ordered Sn0.5Si0.5O2 (Pmn2_1), (100)-oriented surface, film thickness 8.9 Å | HSE06@PBE | E_vac − E_VBM: 7.8 eV
CuYOS (R3m), (11-20)-oriented surface, film thickness 5.7 Å | WC | E_vac − E_VBM: 3.9 eV
Ga3NAs2 (Imm2), (100) surface, 3.8 Å film | DFT (LDA) | E_vac − E_VBM: 5.5 eV
HfSiO4 (Cmmm), (010) surface, 6.5 Å film | DFT (LDA) | E_vac − E_VBM: 7.6 eV
ZrS2, two-dimensional crystal | PW91 | E_vac − E_VBM: 6.4 eV
MgZnBr4 (P2/m), sheet, 1 layer | HSE06+D3(BJ) | E_vac − E_VBM: 8.0 eV
As2S3 (P21/c), sheet, 2 layers | DFT-PBEsol | E_vac − E_VBM: 5.8 eV
Cd2SiO4 (Pbam), (010) surface, 9.7 Å film | DFT (LDA) | E_vac − E_VBM: 5.5 eV